Calculated properties

| formula | symmetry | case | theory | result |
|---|---|---|---|---|
| C3H10Mn2N2Se2 | Cmc21, #36 | - | HSE | clamped-ion dielectric permittivity ε(∞) 3.51; n 1.87; birefringence Δn 0.152; sub-bandgap reflectance 0.092; α_e 23.7 Å³ per formula unit |
| Dy2OS2 | Pnma | - | r²SCAN | clamped-ion dielectric permittivity ε(∞) 5.60; ionic contribution to the dielectric constant 10.9; n 2.37; birefringence Δn 0.153; sub-bandgap reflectance 0.165; α_e 14.3 Å³ per formula unit |
| Ca3PCl3 perovskite | - | - | r²SCAN+rVV10 | theoretical energy gap 2.1 eV |
| half-Heusler lithium zinc arsenide | - | hole transport | HSE06 + spin-orbit coupling | maximum PF/τ at room temperature 7.7 ×10¹⁰ W/(m K² s); maximum PF/τ at 600 K 29 ×10¹⁰ W/(m K² s); maximum PF/τ at 900 K 58 ×10¹⁰ W/(m K² s) |